Simulation summary

Calculations on CeMgS₃Tl (Pnma) with r2SCAN+rVV10 yield a mean Bader basin volume (Tl) of 29.7 Å³, a mean Bader basin volume (Ce) of 20.6 Å³, a mean Bader basin volume (Mg) of 5.9 Å³ and a mean Bader basin volume (S) of 30.6 Å³.

With r²SCAN, we obtain for CoGe₂RhTa₂ (Pm) a mean Bader basin volume (Ta) of 14.6 Å³, a mean Bader basin volume (Co) of 14.2 Å³, a mean Bader basin volume (Rh) of 19.2 Å³ and a mean Bader basin volume (Ge) of 17.5 Å³.

With r²SCAN, we obtain for GeIrMgO₆ (P3̄1c) a mean Bader basin volume (Mg) of 5.0 Å³, a mean Bader basin volume (Ge) of 6.0 Å³, a mean Bader basin volume (Ir) of 10.6 Å³ and a mean Bader basin volume (O) of 12.3 Å³.

Calculations on Na₃S₈Sc₃Te (R3̄m) with r²SCAN yield a mean Bader basin volume (Na) of 9.3 Å³, a mean Bader basin volume (Sc) of 10.2 Å³, a mean Bader basin volume (Te) of 18.7 Å³ and a mean Bader basin volume (S) of 31.1 Å³.

Calculations on Al₃C₂O₅Sc₃ (P6₃/mmc) with r²SCAN yield a mean Bader basin volume (Sc) of 8.6 Å³, a mean Bader basin volume (Al) of 3.9 Å³, a mean Bader basin volume (C) of 19.3 Å³ and a mean Bader basin volume (O) of 13.7 Å³.

Calculations on Ba₅Ca (C2/m) with r²SCAN yield a mean Bader basin volume (Ba) of 60.6 Å³ and a mean Bader basin volume (Ca) of 76.8 Å³.

Calculations on N₃ScTi₂ (Immm) with r²SCAN yield a mean Bader basin volume (Sc) of 8.2 Å³, a mean Bader basin volume (Ti) of 7.9 Å³ and a mean Bader basin volume (N) of 12.0 Å³.

Calculations on CaCr₂O₈Y (F222) with r2SCAN+U yield a mean Bader basin volume (Ca) of 11.2 Å³, a mean Bader basin volume (Y) of 12.2 Å³, a mean Bader basin volume (Cr) of 7.3 Å³ and a mean Bader basin volume (O) of 15.2 Å³.